DFT results

When the (21-31) Mo1 N6 V5 surface (P-62m, No. 189) is calculated with r²SCAN, the surface energy is 3.34 J/m².
We ran r²SCAN+D4 on the (101) B1 C2 Cl1 F12 O1 S1 surface (P1, No. 1) and found that its surface energy is 0.05 J/m².
We ran r²SCAN on CoAl3O6 (R3) and found that its calculated band gap is 2.43 eV.
We ran r²SCAN on chalcopyrite BeSnP2 (temperature: 300) and found that its lattice thermal conductivity in its best direction at 300 K by the Boltzmann equation in r2SCAN is 36.83 W/(m K), its mean lattice thermal conductivity with one isotope of each element at 300 K by the Boltzmann equation in r2SCAN is 42.05 W/(m K), its share of the heat-carrying phonons' scattering that is by four-phonon collisions at 300 K by the Boltzmann equation in r2SCAN is 6.8 %, its free path beyond which half of the heat is carried at 300 K by the Boltzmann equation in r2SCAN is 431.4 nm, its lattice thermal conductivity along a at 300 K by the Boltzmann equation in r2SCAN is 36.83 W/(m K) and its lattice thermal conductivity along b at 300 K by the Boltzmann equation in r2SCAN is 36.83 W/(m K).
We ran r²SCAN on the (102) Be1 Cd1 S2 surface (I-42d, No. 122) and found that its ionization energy is 6.50 eV.
We ran HSEsol on Cs1 Hg1 Sc1 Se2 Te1 (Cmcm, No. 63) and found that its static dielectric constant is 16.8.
When chalcopyrite ZnSnP2 is calculated with HSE06, the assured complexity factor of the electrons in HSE06 is 0.9, the assured density-of-states mass of the electrons in HSE06 is 0.11 mₑ, the least vertical distance from the electrons' band to the next, near its edge, in HSE06, up to 5 eV is 0.25 eV and the mean mass of the heavier carrier in HSE06 is 0.49 mₑ.
We ran HSE06 on In2Te3Se2 (Cm) and found that its calculated band gap is 1.89 eV.
We ran r²SCAN with independent particles and HSE06's gap, at long wavelengths on Gd2 Ni2 O7 (Fd-3m, No. 227) (gap: HSE06, wavelength: 589, thickness: 500) and found that its long-wave refractive index by independent particles is 3.10 and its long-wave birefringence by independent particles is 0.001.
When Li1 S2 V1 (P63mc, No. 186) is calculated with r²SCAN+rVV10, the density is 3.25 g/cm³, the energy above competing phases is 9 meV/atom and the cohesive energy is 4.55 eV/atom.
When Cu6 Hf1 I1 Ta1 Te7 (R3m, No. 160) is calculated with r²SCAN+rVV10, the density is 6.92 g/cm³, the energy above competing phases is 36 meV/atom and the cohesive energy is 4.03 eV/atom.
When AgNO3 (R3c) is calculated with HSE06, the calculated least direct gap is 3.76 eV.